First-principles data

Crystal  Case  Method  Remark  EB(Hf 4f7/2) (adsorbate-free surface E_vac = 0, calibrated to one experimental line) [eV]
bare monoclinic HfO2(-111)  surface Hf atom (bonded to 6 O, and to F of the adsorbate; 1.2 Å below the adsorbate-free surface's top heavy atom) beside intact adsorbed SF6, coverage 0.76 per nm²  PBEsol ΔSCF on r²SCAN+rVV10 geometries  its lab check passed, but had no case like this; its calibration, in a metal, may not carry over; less sure for a transition metal in a compound  21.52